Calculated properties

At the r²SCAN+rVV10 level, tetragonal K4Tc2OCl10 [I4/mmm] shows an average electron effective mass of 33.00 mₑ.
According to r2SCAN meta-GGA, rhombohedral Sr7ZrSi6O21 [R-3] has an average electron effective mass of 0.53 mₑ.
According to r²SCAN+U, monoclinic Li2Ni2PdO6 [C2/m] has an average electron effective mass of 2.00 mₑ.
At the r²SCAN+rVV10 level, monoclinic CuCdBr4 [P2_1/c] shows an average electron effective mass of 12.00 mₑ.
According to r²SCAN+rVV10, tetragonal BaAl2S4 [I422] has an average electron effective mass of 0.69 mₑ.
According to r2SCAN meta-GGA, monoclinic FeRuTe4 [P2/m] has an average electron effective mass of 1.40 mₑ.
At the r²SCAN+rVV10 level, monoclinic C16H12N6Pd [P2_1/c] shows an average electron effective mass of 2.20 mₑ.
At the r²SCAN+rVV10 level, monoclinic Tl3ErBi2Se6 [C2/m] shows an average electron effective mass of 0.27 mₑ.
At the r²SCAN+U level, triclinic LiCr(PO4)F [P-1] shows an average electron effective mass of 2.90 mₑ.
At the r²SCAN+rVV10 level, Ra3As2S8 [P-3m1] shows an average electron effective mass of 0.42 mₑ.
At the r2SCAN meta-GGA level, orthorhombic Bi2MoO6 shows an average electron effective mass of 2.10 mₑ.
According to r²SCAN+U, KZnCrF6 [P-31c] has an average electron effective mass of 23.00 mₑ.
According to r2SCAN meta-GGA, rhombohedral Cu6Hg3Sb4S12 [R3] has an average electron effective mass of 0.13 mₑ.
According to r²SCAN+U, triclinic La4MgMo2O12 [P-1] has an average electron effective mass of 4.30 mₑ.
According to r2SCAN meta-GGA, cubic PtGeSe [P2_13] has an average electron effective mass of 0.50 mₑ.
At the r2SCAN meta-GGA level, ScBe3As3 [R-3] shows an average electron effective mass of 0.53 mₑ.